With TASK, we obtain for V_O defect in the interface region of a-SiO2 on a-InGaZnO4 (z = 1.2 Å into amorphous InGaZnO4, with z = 0 at interface 2) (remark: one site in one model; a metastable level in HSE06; the same calculation in HSE06 missed its lab check) a thermodynamic transition level ε(+1/0) relative to the valence band maximum of amorphous InGaZnO4 of 1.01 eV.

Calculations on O vacancy with 2 added H atoms near the amorphous Al2O3/amorphous InGaZnO4 interface (z = 0.7 Å into amorphous InGaZnO4, with z = 0 at interface 2) with DFT-HSE06 (remark: one site in one model; one charge is only metastable; the glass itself may hold the carrier; this method missed its lab check) yield a thermodynamic transition level ε(+2/0) relative to the valence band maximum of amorphous InGaZnO4 of 3.39 eV.